Calculated properties

Si(100)-(2×1), with one Cl on each dimer atom, C atom (in C4H11O3P; bonded to 2 H, C and P) of reacted BuPO3H2 (bonded to the surface, from which Cl came loose), coverage 0.42 per nm² by r2SCAN ΔSCF on r2SCAN+rVV10 geometries (remark: not checked against measurements; other products may be lower) -> core-level C 1s binding-energy shift (relative to C bonded to 2 H, C and P in gaseous BuPO3H2) 0.28 eV, initial-state part of the C 1s shift (relative to C bonded to 2 H, C and P in gaseous BuPO3H2) 1.49 eV, final-state (screening) part of the C 1s shift (relative to C bonded to 2 H, C and P in gaseous BuPO3H2) -1.21 eV
single Mn atom adsorbed on Cu(100) at a biaxial strain of −3% by RPBE (remark: the same calculation in r2SCAN+rVV10 missed its lab check on metal adatoms) -> adsorption energy from the free atom (negative if bound) -2.179 eV
TaSi2 (tantalum disilicide) (P6222, hexagonal), potassium dopant on a silicon site (KSi) by optB86b-vdW on r2SCAN geometries (remark: not checked against measurements) -> solution energy (against bulk K and bulk Si) 6.13 eV
gaseous AlCl2(iPr-amd), name: dichloro(N,N'-diisopropylacetamidinato)aluminium by ωB97M-V//ωB97X-D3(BJ) -> change in the cation's energy on relaxing from the neutral's geometry -0.29 eV